Compound	Space group	Functional	Modulus of rigidity (G) [GPa]	E-modulus [GPa]
TaMoFe4	F-43m	r2SCAN	113	286
FeGa2N3	Cmc21	r2SCAN	90	233
W3Co5B2	Cmmm	r2SCAN	133	345
RbZnSb	P4/nmm	r²SCAN+rVV10	12	30